Calculated properties

We ran DFT (PBEsol) on Li₄TeSeS₄ in C2/m and found that its electron effective mass is 0.35 m_e.
When BaTa2O6 in C2/m is calculated with mTASK, the electron effective mass is 1.08 m_e.